[Hg(NH2OH)2(H2O)3]²⁺(aq), distorted square pyramidal, singlet, ligand bound by 2 amine N, protonated at O on N ×2; ligand, in any protonation state: hydroxylamine; ωB97M-V/SMD//B3LYP-D4 with no outer waters; net atomic charge of mercury from intrinsic atomic orbitals: 1.37 e; avg. IAO charge on a bound NH2OH ligand: 0.20 e; mean net charge per inner-sphere water molecule in the intrinsic atomic orbital basis: 0.08 e; IAO partial charge of the most positively charged hydrogen atom: 0.434 e